r²SCAN+rVV10 gives C3H6O (P2_1/c, no. 14) (at 1.5 GPa) a calculated band gap of 3.89 eV.
MS2 gives CrCo2Ge Heusler alloy (-4.5% biaxial strain in the (110) plane) a net moment of 1.00 μB/atom.
PBEsol gives Ni6In (R-3, no. 148) an energy of formation of 0.12 eV/atom.
PBEsol gives Sb6TeO12 (R-3, no. 148) a lowest optical phonon at the zone centre (negative if imaginary) of 68.93 cm⁻¹, a mean electronic relative permittivity of 5.269, a long-wavelength refractive index (mean over directions) of 2.295 and a birefringence (extraordinary less ordinary index) of 0.247.
BEEF-vdW gives Mg3LaZr2 (P4/mmm, no. 123) a density of states within about 0.2 eV of the Fermi level of 1.164 states/eV per atom.
r2SCAN gives V4Fe2NiPtSn4 (I-4, no. 82) a hole mass (harmonic mean over directions) of 1.240 m_e, a shear modulus (Hill average) of 52.21 GPa, a Young's modulus (Hill average) of 141.3 GPa, an elastic constant C11 of 254.6 GPa and an elastic constant C12 of 114.1 GPa.
r²SCAN-L predicts that Hf2SnS4Te2 (P3m1, no. 156) (-1.6% biaxial strain in the (0001) plane) has a calculated band gap of 0.00 eV.
r2SCAN gives CaLa2PbO6 (R-3, no. 148) a bulk modulus of 88 GPa.
GFN1-xTB (tight binding) gives Ge2C3 (R3m, no. 160) (at 2 GPa) a volume of 11.1 Å³/atom.
PBEsol predicts that MgHf2B6 (P6/mmm, no. 191) has a bulk modulus of 227 GPa.
TM predicts that Ti4FePd3 (P4/mmm) (remark: doubtful: it includes the strain energy of another functional's geometry) has an energy of formation of -0.46 eV/atom.
PBEsol gives Lu3CP (Cmcm, no. 63) an elastic Debye temperature of 313.5 K.